With optPBE-vdW, we obtain for MnFe2Pt4Ni4 (Immm) (remark: doubtful: it includes the strain energy of another functional's geometry) a formation energy of -0.16 eV/atom.

Calculations on Sn2Si3 (I-4m2) with hybrid DFT (HSE06) yield a formation energy of 0.16 eV/atom.